Calculated properties

With sX-LDA, we obtain for a (110)-oriented SnS₂ surface [I4̄2d, No. 122] (8.1 Å film) (remark: doubtful: it includes the strain energy of another functional's geometry) a γ_surf of 0.69 J/m².
Calculations on a (112̄0)-oriented Mg₂NiSi surface [P6₃/mmc, No. 194] (6.1 Å film) with DFT-PBEsol yield a γ_surf of 1.21 J/m².
Calculations on a phosphorus atom occupying a selenium lattice site (site 3 of 4) in TaMo₃Se₈ [Pmm2, No. 25] (1 in 16) with rev-vdW-DF2 (remark: doubtful: the cells may differ in a second way, such as a distortion that only some of them made, so their differences needn't come from the stated change) yield a DOS within ~0.4 eV of E_F of 0.414 states/eV per atom.
With r²SCAN+rVV10, we obtain for a (112̄0)-oriented InMnGaF₆ surface [P312, No. 149] (10.9 Å film) a magnetic moment of 0.56 μB per atom.
With MS-B86bl, we obtain for a neutral Mo-on-Ti antisite in TiMo2TaSi4 [Pmm2] (32-atom cell) a DOS within ~0.4 eV of E_F of 0.491 states/eV per atom.
With DFT-HSE06, we obtain for a (100)-oriented CdSnWO₆ surface [P4₂nm, No. 102] (7.3 Å film) an ionization potential of 8.53 eV.
Calculations on Pb substituting for Bi in BiTeO3I [P21/c] (1 in 4) with r²SCAN+D3(BJ) yield a substitutional energy of 0.97 eV.
With DFT-r2SCAN, we obtain for a platinum atom occupying a palladium lattice site in Pd₂NiZn [Fm3̄m, No. 225] (1 in 16) (remark: doubtful: the cells may be in different spin or electronic states, so their differences needn't come from the stated change) a substitutional energy of -0.38 eV.